When Ca on Al's site next to Sc on Al's site in wurtzite AlN (space group P63mc) (charge +1, spin 1, about Cs symmetry, nucleus: Al with 4 N at 1.85 to 1.94 Å, 1.94 Å from the atom with the most spin, mean of 2 alike) is calculated with HSE06, the ²⁷Al quadrupolar coupling constant is 9.54 MHz, the ηQ is 0.52, the atomic spin population (Voronoi partitioning) is -0.001 electrons, the s-projected spin magnetization within the atom's PAW sphere is -0.002 electrons, the p-projected spin magnetization within the atom's PAW sphere is -0.005 electrons and the d-orbital spin population in the atom's PAW sphere is 0.003 electrons.

When one impact of a neutral 25 eV Ar atom on H-passivated Si(111) (one H per top Si) after 7.8 per nm² of H-to-Cl exchange (normal incidence, b(Cl) = 1.72 Å and b(Si) = 1.72 Å, with Cl 2.1 Å above the top and Si at it, Ts = 0 K, depth counted from the highest atom of the host, positive below) is calculated with r2SCAN molecular dynamics (remark: one trajectory, not a mean), the potential energy change at 32.9 fs is 5.41 eV, the potential energy change at 40.5 fs is 3.91 eV, the potential energy change at 79.9 fs is 14.67 eV, the potential energy change at 196.3 fs is 15.40 eV, the potential energy change at 361.3 fs is 12.55 eV and the potential energy change at 529.3 fs is 11.01 eV.

We ran BEEF-vdW on rescaled rev-vdW-DF2 geometries on Zn in place of one Ru atom 0.3 Å below the Ru(10-11) surface (remark: the same calculation in rev-vdW-DF2 missed its lab check on pure metals) and found that its formation energy of substitutional Zn on the Ru site (referenced to the elemental solids) is -0.71 eV and its ΔE_seg (this site minus the equivalent site at 4.4 Å depth) is -1.14 eV.

We ran r2SCAN on Au dopant at the fcc-Cu Σ17[001](410) STGB (most open Cu substitutional site, solute coverage 1/0.79 nm⁻²) (remark: this method missed its lab check) and found that its segregation energy relative to a substitutional site in bulk Cu (negative = favorable segregation) is -0.75 eV.

When tetragonal P42/nmc ZrO2 with Pr substituting 12.5% of the cation sites and charge-compensating vacancies on 3.12% of the O sites (zero stress, one Zr28Pr4O62 special quasirandom structure (SQS)) is calculated with HSE06 (remark: not checked against measurements), the mean optical dielectric constant is 4.63.

We ran PBEsol on zinc blende AlN with Ga on 8.33% of the cation sites and Gd on 8.33% of the cation sites (stress-free, one quasi-random Al40Ga4Gd4N48 cell) (remark: not checked against measurements) and found that its ΔE vs. wurtzite (B4) is 45.9 meV per formula unit.

When an O atom (bonded to 2 Si at 1.62 Å with an angle of 131°; 3.5 Å from the defect's centre; 2.0 Å into the amorphous SiO2 from the interface) at a Si dangling bond (backed by three Si) with added Cl (charge 0; 0.4 Å into the Si from the interface) in a stack of SiO2/Si(001) structure after nitridation is calculated with PBEsol ΔSCF on HSE06 geometries (remark: atoms' shifts narrowly missed their lab check; one small model of the interface), the XPS binding-energy shift of O 1s from the same atom's defect-free value is -0.12 eV, the initial-state O 1s binding energy shift relative to the same atom in the defect-free structure is -0.12 eV and the ΔEB^final(O 1s), screening term only, vs. the same atom without the defect is 0.00 eV.

When Si/Ti-terminated TiSi(210) with one Si atom 0.7 Å below the surface replaced by Ga (in the b < c < a setting) is calculated with RPBE on rescaled rev-vdW-DF2 geometries (remark: the same calculation in rev-vdW-DF2 missed its lab check on pure metals), the energy change on replacing one silicon atom with gallium drawn from gaseous GaH3 less 3/2 H2, the removed atom going to solid silicon is -0.53 eV and the ΔE_seg (this site minus the equivalent site at 5.0 Å depth) is -0.03 eV.

We ran HSE06 on a substitutional W impurity at the Zr site in monoclinic zirconium oxide (charge +1, spin 1/2, about C1 symmetry, nucleus: O with 1 W at 2.02 Å and 2 Zr at 2.10 Å, 2.02 Å from the atom with the most spin) and found that its ¹⁷O Fermi contact term is 1.37 MHz, its A_dip(¹⁷O) (A∥ = A_iso + 2A_dip) is -3.44 MHz, its ¹⁷O quadrupole coupling constant is -2.54 MHz, its ηQ is 0.64, its atomic spin population (Voronoi partitioning) is 0.022 electrons and its p-projected spin magnetization within the atom's PAW sphere is 0.002 electrons.

We ran PBE0-D3(BJ) on r2SCAN+rVV10 geometries on the reaction C-C + HBr → C-Br + H-C of one molecule with one C-C bond in a-C:H (36 at.% H, C96H54) (at one 1.58 Å bond picked for a low transition state, with the attacked C bonded to 4 C, and the leaving C to 1 H and 2 C at angles of 110° and 125° to the bond) (remark: barely checked against measurements; the glass is a bond-switching model; probably about 0.2 eV too low, to judge by coupled cluster on molecules; the molecule is no longer intact at the start; a higher saddle may lie on the way) and found that its barrier height from the molecule's lowest-energy configuration adjacent to the bond is 1.81 eV.

When the reaction SiH3Cl* → SiH2Cl* + H* on Si-terminated CoSi2(111) precovered with 2.7 Me-amd per nm² (1.49 nm² cell, Me-amd: N,N'-dimethylacetamidinate) is calculated with r2SCAN+rVV10//rev-vdW-DF2 (remark: the same calculation in rev-vdW-DF2 missed its lab check on clean surfaces' barriers; the layer has a lower arrangement that the search missed; the clean surface's cell may differ in width; DFT didn't follow the whole path; the clean surface's value is doubtful; it binds differently on the clean surface), the coverage-induced shift of the transition-state energy from its clean-surface value, both relative to the gas phase is -0.13 eV.

When the (0001) surface plane of MoP (molybdenum phosphide) (space group P-6m2) (WC-type structure, 15.9 Å slab, cut between atomic planes 1.59 Å apart, with P outermost on one side and Mo on the other, reconstructed in a cell of 6.47 × 6.47 Å at 60°, on the side cut with Mo outermost, for the P atom 2.09 Å below the outermost atom) is calculated with r2SCAN, the Bader charge is -1.06 e and the shortest P-Mo interatomic distance is 2.32 angstrom.

We ran r2SCAN+rVV10 on antipolar orthorhombic (Pbca) HfO2 with Se on 3.12% of the anion sites (no external stress, supercell composition Hf32O62Se2) and found that its average volume per cation is 33.67 Å3.

We ran optB86b-vdW on r2SCAN geometries on vacancy-assisted Au migration in NbN (niobium mononitride) (space group P-6m2) (N-site substitutional–vacancy pair, vacancy also on the N site) (remark: not checked against measurements; the host rearranges differently round the pair and the lone vacancy) and found that its impurity–vacancy binding energy (positive if attractive) is 0.94 eV.

When CH4 adsorbed on α-cristobalite SiO2(101) with 4.9 NH2 per nm² (coverage 0.61 × 10¹⁴ cm⁻², molecular state) is calculated with r2SCAN+rVV10 (remark: not checked against measurements; the surface is metastable, as it has a lower form), the adsorption energy (negative if bound) is -0.21 eV.

We ran optB86b-vdW on an antiparallel bilayer of SnS2 on GaS sliding from AbbA BaC to AbbA CbA stacking (sites lettered from the bottom, anions in capitals, strained to a common lattice) (remark: not checked against measurements) and found that its peak interlayer shear stress (out of AbbA CbA stacking) is 342 MPa.